r²SCAN predicts that tetragonal Ni2ZrSc (#123) (lattice fixed to that of ScZrRu2) has a basal-plane ρλ of 8.111 10⁻¹⁶ Ω m² and a c-axis resistivity scaling figure of merit (ρ_0λ) of 8.862 10⁻¹⁶ Ω m².
GGA-PBEsol predicts that tetragonal Sn2Nb (#139) has a basal-plane ρλ of 15.19 10⁻¹⁶ Ω m² and a c-axis resistivity scaling figure of merit (ρ_0λ) of 22.93 10⁻¹⁶ Ω m².
GGA-PBEsol gives rhombohedral Pd2BaGe (#166) a basal-plane ρλ of 8.059 10⁻¹⁶ Ω m², a c-axis resistivity scaling figure of merit (ρ_0λ) of 70.77 10⁻¹⁶ Ω m², a Hill-averaged Poisson ratio of 0.350, a polycrystalline longitudinal elastic wave velocity v_l of 3.541 km/s, an isotropic aggregate V_S of 1.700 km/s and an elastic-constant Debye temperature T_D of 200.9 K.
GGA-PBEsol gives tetragonal InPdAu2 (#119) a basal-plane ρλ of 10.30 10⁻¹⁶ Ω m², a c-axis resistivity scaling figure of merit (ρ_0λ) of 8.005 10⁻¹⁶ Ω m², a Hill-averaged Poisson ratio of 0.416, a polycrystalline longitudinal elastic wave velocity v_l of 3.579 km/s, an isotropic aggregate V_S of 1.358 km/s and an elastic-constant Debye temperature T_D of 178.2 K.
GGA-PBEsol gives rhombohedral AlTi2C (#160) a basal-plane ρλ of 13.16 10⁻¹⁶ Ω m² and a c-axis resistivity scaling figure of merit (ρ_0λ) of 84.33 10⁻¹⁶ Ω m².
r²SCAN predicts that tetragonal Al2RuW (#123) has a basal-plane ρλ of 6.301 10⁻¹⁶ Ω m² and a c-axis resistivity scaling figure of merit (ρ_0λ) of 16.84 10⁻¹⁶ Ω m².
r²SCAN gives tetragonal Ga2PtV (#123) a basal-plane ρλ of 12.20 10⁻¹⁶ Ω m² and a c-axis resistivity scaling figure of merit (ρ_0λ) of 9.111 10⁻¹⁶ Ω m².
GGA-PBEsol predicts that tetragonal ZrScS (#129) has a basal-plane ρλ of 11.83 10⁻¹⁶ Ω m², a c-axis resistivity scaling figure of merit (ρ_0λ) of 41.85 10⁻¹⁶ Ω m², a Hill-averaged Poisson ratio of 0.285, a polycrystalline longitudinal elastic wave velocity v_l of 5.468 km/s, an isotropic aggregate V_S of 3.000 km/s and an elastic-constant Debye temperature T_D of 369.6 K.
GGA-PBEsol gives tetragonal LaO2 (#139) (lattice fixed to that of LaN2) a basal-plane ρλ of 618.3 10⁻¹⁶ Ω m² and a c-axis resistivity scaling figure of merit (ρ_0λ) of 4.447 10⁻¹⁶ Ω m².
GGA-PBEsol gives tetragonal Pt2WTi3 (#123) a basal-plane ρλ of 8.065 10⁻¹⁶ Ω m², a c-axis resistivity scaling figure of merit (ρ_0λ) of 13.32 10⁻¹⁶ Ω m², a Hill-averaged Poisson ratio of 0.367, a polycrystalline longitudinal elastic wave velocity v_l of 4.729 km/s, an isotropic aggregate V_S of 2.167 km/s and an elastic-constant Debye temperature T_D of 292.4 K.
GGA-PBEsol gives LaSc2Ga2 (I4/mmm) a basal-plane ρλ of 23.21 10⁻¹⁶ Ω m², a c-axis resistivity scaling figure of merit (ρ_0λ) of 16.40 10⁻¹⁶ Ω m², a Hill-averaged Poisson ratio of 0.269, a polycrystalline longitudinal elastic wave velocity v_l of 4.736 km/s, an isotropic aggregate V_S of 2.662 km/s and an elastic-constant Debye temperature T_D of 308.5 K.
r²SCAN gives rhombohedral IrV2C (#160) a basal-plane ρλ of 13.41 10⁻¹⁶ Ω m² and a c-axis resistivity scaling figure of merit (ρ_0λ) of 23.59 10⁻¹⁶ Ω m².
r²SCAN gives rhombohedral NbYP2 (#166) (lattice fixed to that of YHfP2) a basal-plane ρλ of 18.41 10⁻¹⁶ Ω m² and a c-axis resistivity scaling figure of merit (ρ_0λ) of 27.72 10⁻¹⁶ Ω m².
r²SCAN predicts that tetragonal SiAs (#107) has a basal-plane ρλ of 8.215 10⁻¹⁶ Ω m² and a c-axis resistivity scaling figure of merit (ρ_0λ) of 66.39 10⁻¹⁶ Ω m².
GGA-PBEsol predicts that tetragonal Al2CuRu3 (#123) has a basal-plane ρλ of 5.266 10⁻¹⁶ Ω m², a c-axis resistivity scaling figure of merit (ρ_0λ) of 8.497 10⁻¹⁶ Ω m², a Hill-averaged Poisson ratio of 0.296, a polycrystalline longitudinal elastic wave velocity v_l of 6.416 km/s, an isotropic aggregate V_S of 3.455 km/s and an elastic-constant Debye temperature T_D of 488.9 K.
GGA-PBEsol gives trigonal Ga2Au2YMg (#164) a basal-plane ρλ of 11.88 10⁻¹⁶ Ω m², a c-axis resistivity scaling figure of merit (ρ_0λ) of 8.817 10⁻¹⁶ Ω m², a Hill-averaged Poisson ratio of 0.324, a polycrystalline longitudinal elastic wave velocity v_l of 3.861 km/s, an isotropic aggregate V_S of 1.968 km/s and an elastic-constant Debye temperature T_D of 247.0 K.